r2SCAN+SOC predicts that La2Pd4ZnHg3 (C222) (remark: doubtful: it includes the strain energy of another functional's geometry) has a ΔE_mix vs. I4/mmm LaPd2Zn2 and I4/mmm LaPd2Hg2 of 1.104 meV atom⁻¹.